First-principles data

TiCo6Ge3Si3 (space group P3m1) by GGA-PBE -> density of states within about 0.4 eV of the Fermi level 0.753 states/eV per atom, spin polarisation near the Fermi level -0.83 %, largest spin moment on one atom 0.180 μB